r2SCAN+rVV10 + harmonic transition-state theory on rescaled rev-vdW-DF2 geometries and vibrations gives B penetration into RhAl(110) (Al/Rh termination) (1.3 B/nm², most stable surface site → most stable subsurface site within the top 2.15 Å) (remark: not checked against measurements; run without spin, though it may be magnetic) a decimal logarithm of the rate constant k in reciprocal seconds at 200 °C of 1.2, a decimal logarithm of the rate constant k in reciprocal seconds at 300 °C of 3.2 and a decimal logarithm of the rate constant k in reciprocal seconds at 400 °C of 4.6. rev-vdW-DF2 gives AlH2(dmap) adsorbed on Al/Cu-terminated θ-CuAl2(101) (dmap: 1-dimethylamino-2-propoxide) (remark: this method missed its lab check on binding energies; a bond is so stretched that an adsorbate may be little more than its pieces) a G<sub>ads</sub> (harmonic), 10 Pa, 200 °C of -0.35 eV, a G<sub>ads</sub> (harmonic), 10 Pa, 300 °C of -0.06 eV and a G<sub>ads</sub> (harmonic), 10 Pa, 400 °C of 0.22 eV. DFT-HSE06 gives the boron–silicon complex (B<sub>Si</sub>–Si<sub>Hf</sub>) in zircon-type HfSiO<sub>4</sub> (charge -2, spin 1/2, about Cs symmetry, nucleus: O with 1 Si at 1.60 Å and 1 Hf at 2.17 Å, 2.28 Å from the atom with the most spin) a ¹⁷O A-tensor eigenvalue of smallest magnitude of -107 MHz, a ¹⁷O principal hyperfine coupling constant (middle by magnitude) of -107 MHz, a ¹⁷O principal hyperfine coupling constant (largest in magnitude) of -132 MHz and a core correction A<sub>1c</sub> to the ¹⁷O Fermi-contact hyperfine coupling of 4.86 MHz. r2SCAN on HSE06 geometries gives manganese substituting for gallium (Mn<sub>Ga</sub>) in GaAs (charge 0, spin 2, about C3v symmetry, nucleus: Mn with 4 As at 2.50 to 2.52 Å, part of the defect and with the most spin) (remark: not checked against measurements) an e²Qq/h (⁵⁵Mn) of 24.4 MHz. r2SCAN ΔSCF on r2SCAN+rVV10 geometries predicts that a C atom (bonded to 3 C, and to Rh of the surface) of intact adsorbed Ru(EtCp)2 on bare Rh(111) (coverage 1.01 per nm²) (remark: its lab check passed, but had no case like this; partly dissociated, with a bond stretched by over 18%) has a BE(C 1s) relative to the Fermi edge with single-line experimental calibration of 284.33 eV. rev-vdW-DF2 gives the reaction SiH3CH3* → CH3* + SiH3* on Si-terminated PtSi(011) (axes b < a < c) precovered with 4.4 PF3 per nm² (1.58 nm² cell) (remark: this method missed its lab check on clean surfaces' barriers; the layer rearranges into a lower form than its reference; an adsorbed state may be short-lived; counts from the reactant's rearranged layer; the search may have missed a lower arrangement of the layer) an E<sub>a</sub> of the reverse step, with the products adsorbed apart as the reference of 2.37 eV. DD-PBE0 on HSE06 geometries predicts that the lanthanum–scandium complex (La<sub>Hf</sub>–Sc<sub>Hf</sub>) in baddeleyite-type HfO<sub>2</sub> (charge -1, spin 1/2, about C1 symmetry, nucleus: Hf with 7 O at 2.01 to 2.32 Å, 2.07 Å from the atom with the most spin) (remark: this charge is never the stable one) has a spin density integrated over the atom's Voronoi cell of -0.015 electrons. RPBE//rev-vdW-DF2 gives SiBr<sub>2</sub>Cl<sub>2</sub>(ads) → SiBr<sub>2</sub>Cl(ads) + Cl(ads) on HfSi(210) (Si termination, b < c < a setting) (remark: the saddle is mainly another motion than the bond's breaking; the reactant is unbound in this method, so this means little) a reaction barrier measured from the adsorbed reactant of 0.39 eV. rev-vdW-DF2 predicts that an ordered monolayer of the silanetriol C4H12O3Si (O-H* + R-Si(OH)3 → O-Si(OH)2R* + H2O, R = butyl) on hydroxyl-covered m-ZrO<sub>2</sub>(-111) bearing 4.5 bridging OH/nm² (packing density 4.51 molecules/nm², 2 per supercell) (remark: this kind of calculation missed its lab check; the silanes aren't cross-linked; includes a rearrangement of the surface) has a monolayer thickness d between the uppermost atoms of the uncoated substrate and of the molecules, neglecting H of 6.4 angstrom. r2SCAN+rVV10 predicts that a free-standing (100) film of 8 cation layers cut from tetragonal (P42/nmc) Hf0.5Zr0.5O2 (indexed on a 3.6 × 3.6 × 5.2 Å cell, Hf and Zr in alternate planes, with 1 × (O added as a peroxide) on each face per 37 Å² cell) (remark: not checked against measurements; it may have no barrier to the lower form; only metastable) has a cation interlayer relaxation Δd_7,8 vs. bulk (counted from the higher-E<sub>vac</sub> surface) of -19.4 %. ωB97M-V/C-PCM//B3LYP-D4 with no outer waters predicts that the conversion of [Ge(OH)<sub>4</sub>] to [Ge(C<sub>6</sub>H<sub>5</sub>O)(OH)<sub>3</sub>(H<sub>2</sub>O)] by uptake of one C<sub>6</sub>H<sub>6</sub>O molecule in water (ligand, in any protonation state: phenolate) (remark: not checked against measurements, and ωB97M-V/SMD's mean absolute error on binding constants is 9.3 log units) has a base-10 logarithm of the equilibrium constant at 25 °C of -6.0. PBEsol on r2SCAN geometries predicts that palladium diffusing interstitially in TiAlN<sub>2</sub> (I4<sub>1</sub>/amd, #141) (atomically ordered alloy) (remark: not checked against measurements) has an E<sub>m</sub> along [100] of 1.67 eV, a migration barrier in all three dimensions of 1.76 eV and a formation energy of the highest transition state for Pd migration, referenced to bulk Pd of 10.56 eV. HSE06 on r2SCAN geometries gives an O atom (bonded to 3 In and 1 Zn; 2.80 Å from the defect) at an O vacancy holding one H (charge +1; as H on metal; the missing O was bonded to 2 In and 2 Zn; nearest metals Zn at 1.8 Å, Zn at 2.0 Å, In at 2.1 Å, In at 3.0 Å and In at 3.7 Å) in amorphous In-Zn oxide (In:Zn = 2:1) (remark: such values missed their lab check; a learned potential made the glass; includes a lasting rearrangement of the glass; the sign means little, as η is near 1) a ¹⁷O quadrupole coupling constant (C_Q) of 2.92 MHz. HSE06 ΔSCF on r2SCAN geometries gives a Ga atom (with a share of the trapped electrons; neighbours O at 1.91, 1.92 and 1.95 Å; nearest metal Zn at 2.41 Å; 1.73 Å from the defect) at an O vacancy holding one H (charge -1; as H on metal; the missing O was bonded to 2 Ga and 1 Zn; nearest metals Zn at 1.6 Å, Ga at 1.7 Å, Ga at 1.9 Å, Ga at 3.2 Å and Ga at 3.2 Å) in amorphous 1:4:1 indium-gallium-zinc oxide (remark: not checked against measurements; a learned potential made the glass; metals trap two of the electrons, and in HSE06 such forms are almost never as stable as charge +1; without the cell's charged background, about 0.2 eV higher per unit of positive charge) an E<sub>B</sub>(Ga 2p) − ⟨E<sub>B</sub>(Ga 2p, defect-free film)⟩ of -0.48 eV. LAK on r2SCAN geometries gives an O atom (bonded to 3 In and 1 Zn at 2.03 to 2.34 Å) in amorphous In-Ga-Zn oxide (In:Ga:Zn = 5:1:6) (defect-free, quenched sample 5) (remark: such values missed their lab check; a learned potential made the glass) a ¹⁷O quadrupole coupling constant (C_Q) of -3.06 MHz. PW6B95-D3(BJ)//ωB97X-D3(BJ) gives the homogeneous gas-phase protolytic reaction between AlCl₃ and PH₃ producing Al(PH₂)Cl₂ and HCl (remark: the same calculation in ωB97M-V missed its lab check on activation energies; the saddle lies below the separated products) an enthalpic barrier at 298 K from infinitely separated reactants along the singlet reaction path of 82.4 kJ/mol. HSE06 on r2SCAN geometries predicts that an In atom (bonded to 5 O; 3.52 Å from the defect) at interstitial H (charge -1; as a hydroxyl; nearest metals Zn at 2.4 Å, Zn at 2.5 Å, In at 2.7 Å, In at 3.0 Å and Zn at 3.1 Å) in amorphous 5:1:3 indium-gallium-zinc oxide (remark: such values missed their lab check, which had only other elements; a learned potential made the glass; it may ionize in a larger cell; metals trap two of the electrons, and in HSE06 such forms are almost never as stable as charge +1; the sign means little, as η is near 1) has an indium-115 quadrupolar coupling C_Q of -149 MHz. DFT-r2SCAN gives Se-substituted InN (P63mc, N-site dopant fraction 1.39%, dopant density 4.5×10²⁰ cm⁻³) (neutral dopants in a periodic supercell, undoped r2SCAN lattice parameters, without SOC) (remark: the same calculation in HSE06 missed its lab check) an optical bandgap increase of the undoped host with as many excess electrons in a homogeneous neutralizing background of 1.351 eV, an optical effective mass for the same electron doping modelled by a uniform neutralising background instead of dopants of 0.334 mₑ and an unscreened plasma frequency of the undoped host with the same number of electrons in a jellium background of 1.36 eV. PBEsol on r2SCAN geometries gives gallium substituting for vanadium (Ga<sub>V</sub>) in V<sub>2</sub>N (P-31m, #162) (remark: not checked against measurements) a dissolution energy of Ga with elemental bulk Ga and V as reference states of 2.68 eV. PBEsol on HSE06 geometries gives Mo on In's site next to interstitial O in bixbyite In2O3 (Ia-3) (charge 0, spin 1/2, on the In site with 6 O at a mean 2.19 Å, about C1 symmetry, nucleus: In with 6 O at 2.12 to 2.22 Å, 3.66 Å from the atom with the most spin) (remark: rough, as it's sensitive to the k-mesh; the isotropic part lacks core polarization) a ¹¹⁵In isotropic hyperfine constant of 52.8 MHz and an axial component of the ¹¹⁵In hyperfine tensor, (A∥ − a<sub>iso</sub>)/2 of 2.08 MHz. RPBE//r2SCAN+rVV10 gives the reaction H2 → H* + H* (dissociative adsorption) on pristine RuO<sub>2</sub>(110) surface (1.18 nm² supercell) (remark: r2SCAN+rVV10 missed its lab check on barriers; its electronic state is in doubt; r2SCAN+rVV10's magnetism here may be an artefact) a transition-state energy relative to the adsorbed state of 0.40 eV, a TS energy vs. separated reactants of 0.22 eV and a reverse reaction barrier of 0.88 eV. r2SCAN+rVV10 gives polar orthorhombic (Pca21) Hf<sub>0.75</sub>Zr<sub>0.25</sub>O<sub>2</sub> with Ca on 3.12% of the cation sites and compensating vacancies on 1.56% of the O sites (σ = 0, one Hf<sub>23</sub>Zr<sub>8</sub>CaO<sub>63</sub> SQS supercell, coherent polarization reversal with polar/spacer layer exchange) (remark: this method missed its lab check; another path to the same state is lower; real films switch at far lower fields) an intrinsic coercive field from the maximum slope of the switching path, forward of 17.3 MV/cm and a homogeneous-switching coercive field from the path's steepest slope, backward of 15.6 MV/cm. DD-PBE0 on HSE06 geometries gives C on O's site next to Ga on Al's site in α-Al2O3 (R-3c) (charge -1, spin 1/2, about C1 symmetry, nucleus: Al with 5 O at 1.88 to 2.05 Å and 1 C at 1.89 Å, 1.89 Å from the atom with the most spin) a ²⁷Al nuclear quadrupole coupling constant (NQCC) of -15.7 MHz and a spin density integrated over the atom's Voronoi cell of 0.014 electrons. HSE06 on r2SCAN geometries gives an O atom (bonded to 2 In and 1 Ga; 3.77 Å from the defect) at an O vacancy holding two H (charge +2; as one H on metal and a hydroxyl; the missing O was bonded to 2 In and 2 Ga; nearest metals Ga at 1.9 Å, Ga at 2.4 Å, In at 2.5 Å, In at 3.0 Å and In at 3.4 Å) in amorphous 2:3:1 indium-gallium-zinc oxide (remark: such values missed their lab check; a learned potential made the glass) a ¹⁷O quadrupole coupling constant (C_Q) of 6.31 MHz. HSE06 on r2SCAN+rVV10 geometries gives hexagonal MoTe<sub>2</sub> (2H, P63/mmc) with 6.25% F occupancy of the Te site (1.6×10²¹ F atoms/cm³) (bulk vdW solid, neutral dopant array, undoped-host lattice parameters from r2SCAN+rVV10, site point group 3m, SOC off) (remark: not checked against measurements; another form is close in energy, and other methods may prefer it) a calculated mean position of the lowest impurity band in the majority spin channel within the gap above E<sub>VBM</sub> of 0.39 eV, a calculated lower band edge of the lowest impurity band in the majority-spin channel inside the gap, above the valence-band top of 0.01 eV, a calculated lowest spin-majority gap impurity band, upper edge above the VBM of 1.07 eV, a filling of the lowest majority-spin dopant-induced band inside the gap of 78 %, a F-projected weight of the lowest spin-majority gap impurity band of 1 % and a projection onto F's neighbours of the lowest-lying spin-majority in-gap impurity band of 67 %. rev-vdW-DF2//r2SCAN+rVV10 predicts that the reaction In(CH3)2* → InCH3* + CH3* (decomposition of an adsorbed fragment; the group's CH3 moves to a surface Al atom that is three or more bonds from its site, and its In atom bonds to a surface N atom that is two bonds from its site) at two bonded surface atoms (Al-H and N-In(CH3)2) on (10-10)-oriented AlN surface, otherwise free of adsorbates (cell area 1.23 nm²) (remark: r2SCAN+rVV10 missed its lab check on barriers; the saddle may be that of another motion) has an activation energy E<sub>a</sub> of 0.10 eV and a reverse barrier height of 0.38 eV. r2SCAN-D4//ωB97X-D3(BJ) gives the gas-phase RuCl₂(CO)₃ + Al(CH₃)₃ ligand-exchange product complex before dissociation into Ru(CH₃)Cl(CO)₃ and Al(CH₃)₂Cl (total electron spin 0) (remark: not checked against measurements) a H(298 K) − ΣH(free reactants, 298 K) of -239.4 kJ/mol. r2SCAN on HSE06 geometries predicts that the zirconium–copper complex (Zr<sub>Si</sub>–Cu<sub>i</sub>) in α-quartz SiO<sub>2</sub> (charge 0, spin 1/2, about C1 symmetry, nucleus: Zr with 4 O at 1.93 to 2.00 Å and 1 Cu at 2.61 Å, part of the defect, 2.61 Å from the atom with the most spin) (remark: hardly checked against measurements for such a metal; this charge is never the stable one; the isotropic part lacks core polarization; in a test radical the isotropic part was over 25% off the all-electron value) has a ⁹¹Zr dipolar hyperfine term T (A∥ = a<sub>iso</sub> + 2T) of -10.2 MHz. DFT-r2SCAN predicts that an O atom (bonded to 4 Zn; 3.11 Å from the defect) at interstitial H (charge -1; as a hydroxyl; nearest metals Zn at 2.4 Å, Zn at 2.5 Å, Zn at 2.7 Å, Zn at 2.8 Å and Zn at 2.8 Å) in amorphous In-Zn oxide (In:Zn = 1:5) (remark: not checked against measurements; a learned potential made the glass; it may ionize in a larger cell; metals trap two of the electrons, and in HSE06 such forms are almost never as stable as charge +1; without the cell's charged background, about 0.2 eV higher per unit of positive charge; with the core hole its sign may differ) has a ΔE<sub>B</sub>(O 1s, initial state) with respect to the pristine-film O average of -0.26 eV and a ΔE<sub>B</sub>(O 1s, initial state) with respect to the same site in the defect-free cell of -0.23 eV. DFT-r2SCAN gives a vacant O site near the boundary between a nitrided SiO<sub>2</sub> film and the polar faces of the 4H polytype of SiC (2.1 Å into the amorphous SiO2 from interface 1, the Si face, (0001), of 4H-SiC against nitrided SiO2, total charge 0, reaction: Si-Si + H2O → Si-OH + H-Si) (remark: one path at one site in one model; not checked against measurements) an initial-state energy relative to the isolated neutral site and gas-phase H<sub>2</sub>O of -0.52 eV, a transition-state energy relative to the isolated neutral site and gas-phase H<sub>2</sub>O of 0.23 eV and an energy of the reaction-path end point relative to the neutral site and H<sub>2</sub>O at infinite separation of -2.41 eV. r2SCAN+rVV10//rev-vdW-DF2 gives the surface reaction Hf(CH<sub>3</sub>)(ads) + H(ads) → Hf(ads) + CH<sub>4</sub>(ads) on Hf/N-terminated HfN(100) (remark: this method puts whole depositions too far uphill) a reaction energy at infinite separation of the adsorbed species of 1.12 eV. DFT-r2SCAN predicts that fluorine diffusing interstitially in Ta<sub>4</sub>N<sub>3</sub> (I4/mmm, #139) (the diffusing fluorine pushes a host nitrogen atom off its site and takes its place along the way) (remark: not checked against measurements) has a classical energy barrier to three-dimensional migration (no ZPE) of 2.51 eV and a migration energy for three-dimensional diffusion including zero-point energy of 2.51 eV.